Compound	Space group	System	Functional	Result
Al7ZnBa2	P-4m2	neutral Al self-interstitial (Al_i), 40-atom cell	BLYP	density of states within about 0.4 eV of the Fermi level 0.297 states/eV per atom
VYOSe2	C2/m	neutral vacant Se site (Va_Se) (3-fold site), 30-atom cell	PBEsol	density of states within about 0.4 eV of the Fermi level 0.550 states/eV per atom; spin polarisation near the Fermi level 87.12 %; net spin moment of the cell 14 μB; largest spin moment on one atom 1.929 μB
CuIrBa2O6	Fm-3m	-	PBEsol	density of states within about 0.4 eV of the Fermi level 0.606 states/eV per atom; spin polarisation near the Fermi level 10.11 %; largest spin moment on one atom 1.045 μB
NiTiSc	Pnma	Zr on the Sc site (ZrSc), 1 in 8	HSE06	density of states within about 0.4 eV of the Fermi level 0.453 states/eV per atom
PtRu2Nb	P4/mmm	-	HSE06	density of states within about 0.4 eV of the Fermi level 0.504 states/eV per atom
MoCrCN	P-3m1	neutral vacant Mo site (VMo) (next to 6 C), 32-atom cell	PBEsol	density of states within about 0.4 eV of the Fermi level 0.324 states/eV per atom
MgLaSn	P4/nmm	-	optB88-vdW	density of states within about 0.4 eV of the Fermi level 0.749 states/eV per atom
4H(a)-tantalum(IV) selenide	-	Bi on the Se site (BiSe) (site 3 of 4), 1 in 24	HSE06+D3(BJ)	density of states within about 0.4 eV of the Fermi level 0.547 states/eV per atom
V8Nb3Zr	P3m1	neutral vacant Nb site (Va_Nb) (next to 3 Nb, 12 V and 1 Zr), 36-atom cell	MVS	density of states within about 0.4 eV of the Fermi level 1.166 states/eV per atom
RhIr6V	P4/mmm	neutral vanadium-on-Ir antisite defect (next to 8 Ir, 2 Rh and 2 V), 32-atom cell	PBEsol	density of states within about 0.4 eV of the Fermi level 0.888 states/eV per atom
SnIn3Sc12	P4/mmm	-	HSE12s	density of states within about 0.4 eV of the Fermi level 1.294 states/eV per atom
Al3CoTa2	P63/mmc	neutral vacant Co site (VCo), 36-atom cell	r2SCAN	density of states within about 0.4 eV of the Fermi level 0.675 states/eV per atom